r²SCAN predicts that a Pb-for-Mo substitution in TiMo2AlC2 [P6_3/mmc] (1 out of 16) has a lattice constant a of 3.006 Å, a lattice constant c of 18.95 Å, a mean distance from the doped site to its 3 nearest neighbours of 2.538 Å and a change in volume per atom of 2.297 %.